First-principles data

crystal	space group	case	theory	result	measured
NaLi(BF4)2	C2/m	-	the Bethe-Salpeter equation (on r2SCAN's bands)	binding energy of the lowest singlet exciton by the Bethe-Salpeter equation 2.242 eV; height of the first bright exciton above the lowest singlet 0.000 meV; separation of the lowest singlet from the first that isn't dark 0.000 meV; total oscillator strength of the first bright exciton 0.26 per nm³; best-polarised oscillator strength of the first bright exciton 0.8 per nm³; height of the lowest singlet exciton above the lowest triplet 224.8 meV	-
LuNbO4	P2/c	-	the Bethe-Salpeter equation (on r2SCAN's bands)	binding energy of the lowest singlet exciton by the Bethe-Salpeter equation 1.101 eV; height of the first bright exciton above the lowest singlet 744 meV; separation of the lowest singlet from the first that isn't dark 131 meV; height of the lowest singlet exciton above the lowest triplet 80.1 meV	-
Li5MnN4	Pmmn	gap: HSE06	the Bethe-Salpeter equation (on r2SCAN's bands)	binding energy of the lowest singlet exciton by the Bethe-Salpeter equation 0.787 eV; height of the lowest singlet exciton above the lowest triplet 403.1 meV	-
Na3PS4	I-43m	-	the Bethe-Salpeter equation (on r2SCAN's bands)	binding energy of the lowest singlet exciton by the Bethe-Salpeter equation 0.538 eV; height of the lowest singlet exciton above the lowest triplet 250.3 meV	-
RbBiHf2O6	R3	-	the Bethe-Salpeter equation (on r2SCAN's bands)	binding energy of the lowest singlet exciton by the Bethe-Salpeter equation 0.498 eV; height of the first bright exciton above the lowest singlet 0.000 meV; total oscillator strength of the first bright exciton 1.18 per nm³; best-polarised oscillator strength of the first bright exciton 1.8 per nm³; height of the lowest singlet exciton above the lowest triplet 202.8 meV	-
Cs2TiI6	Fm-3m	gap: HSE06	the Bethe-Salpeter equation (on r2SCAN's bands)	binding energy of the lowest singlet exciton by the Bethe-Salpeter equation 0.725 eV; height of the first bright exciton above the lowest singlet 337 meV; total oscillator strength of the first bright exciton 0.74 per nm³; best-polarised oscillator strength of the first bright exciton 1.1 per nm³; height of the lowest singlet exciton above the lowest triplet 107.9 meV	-
TlCuThSe3	Cmcm	-	the Bethe-Salpeter equation (on r2SCAN's bands)	binding energy of the lowest singlet exciton by the Bethe-Salpeter equation 0.246 eV; height of the lowest singlet exciton above the lowest triplet 30.2 meV	-
CsCu2I3	Cmcm	gap: HSE06	the Bethe-Salpeter equation (on r2SCAN's bands)	binding energy of the lowest singlet exciton by the Bethe-Salpeter equation 0.376 eV; height of the first bright exciton above the lowest singlet 0.000 meV	exciton binding energy 346 meV (single crystal)
LiSiBO4	I-4	-	the Bethe-Salpeter equation (on r2SCAN's bands)	binding energy of the lowest singlet exciton by the Bethe-Salpeter equation 1.273 eV; height of the first bright exciton above the lowest singlet 0.000 meV; separation of the lowest singlet from the first that isn't dark 0.000 meV; total oscillator strength of the first bright exciton 1.33 per nm³; best-polarised oscillator strength of the first bright exciton 2.0 per nm³; height of the lowest singlet exciton above the lowest triplet 292.8 meV	-
CdS2O7	P2_1	gap: HSE06	the Bethe-Salpeter equation (on r2SCAN's bands)	binding energy of the lowest singlet exciton by the Bethe-Salpeter equation 1.252 eV; height of the lowest singlet exciton above the lowest triplet 199.7 meV	-
SO3I2Cl	P-1	-	the Bethe-Salpeter equation (on r2SCAN's bands)	binding energy of the lowest singlet exciton by the Bethe-Salpeter equation 1.346 eV; separation of the lowest singlet from the first that isn't dark 856 meV; height of the lowest singlet exciton above the lowest triplet 351.3 meV	-
NaAlS2	I-42d	-	the Bethe-Salpeter equation (on r2SCAN's bands)	binding energy of the lowest singlet exciton by the Bethe-Salpeter equation 0.317 eV; height of the first bright exciton above the lowest singlet 0.000 meV; total oscillator strength of the first bright exciton 1.87 per nm³; best-polarised oscillator strength of the first bright exciton 5.6 per nm³	-